{"formula": "AsRhZr (010) surface", "sg": "Pnma, #62", "case": "5.9 Å film", "xc": "r²SCAN", "work function φ [eV]": 4.17}
{"formula": "AgHg2BSe4", "sg": "I-4", "case": "Bi substituting for Hg (site 1 of 2), 1 in 8", "xc": "PBEsol", "remark": "doubtful", "substitutional energy [eV]": 0.81}
{"formula": "Cu3Au-type Ir3Nb", "xc": "r²SCAN", "formation enthalpy [eV/atom]": -0.67}
{"formula": "cubic double perovskite AlNbO6Sr2", "case": "Na_Sr, 25% Na", "xc": "HSE06", "remark": "doubtful: differences from other cells or methods may come from unequal k-meshes, smearings or other settings", "theoretical largest Eg near the Fermi energy [eV]": 4.585}
{"formula": "ordered In0.4Al0.6P", "sg": "Cm, #8", "case": "V_P^{0} (site 3 of 5), 30-atom cell", "xc": "PBEsol", "remark": "doubtful", "M_tot per cell [μB]": 0.210, "maximum spin magnetic moment on a single atom [μB]": 0.012}
{"formula": "N2ScTa (11-20) surface", "sg": "P63/mmc, #194", "case": "6.1 Å film", "xc": "PBEsol", "electronic density of states near the Fermi level (within about 0.2 eV) [states/eV per atom]": 0.316}
{"formula": "BaSi2", "sg": "P4332", "case": "neutral N interstitial, 24-atom cell, Si-rich", "xc": "r²SCAN", "remark": "doubtful", "energy of formation [eV]": -0.80}
{"formula": "Cu4MoSe8W", "sg": "I-4m2, #119", "xc": "HSE06", "remark": "doubtful: it includes the strain energy of another functional's geometry", "mixing energy relative to Cu2MoSe4 and Cu2WSe4 in the P-42m structure [meV per atom]": 0.086}
{"formula": "Ag3BaO6Sr2", "sg": "C2/m, #12", "xc": "HSE06", "V/N [Å³ per atom]": 15.5}
{"formula": "Ca2Ga2Sr (100) surface", "sg": "I4/mmm, #139", "case": "7.3 Å film", "xc": "HSEsol", "remark": "doubtful: it includes the strain energy of another functional's geometry", "surface energy [J/m^2]": 0.59}
{"formula": "YMnPt6", "sg": "P4/mmm", "case": "Pd substituting for Pt (next to 8 Pt and 4 Y), 1 in 24", "xc": "PBEsol", "electronic density of states near the Fermi level (within about 0.4 eV) [states/eV per atom]": 0.747, "spin polarization near EF [%]": 16.90, "M_tot per cell [μB]": 16.17, "maximum spin magnetic moment on a single atom [μB]": 3.789}
{"formula": "SZr", "sg": "P4/nmm, #129", "xc": "r2SCAN+SOC", "formation enthalpy [eV/atom]": -1.69}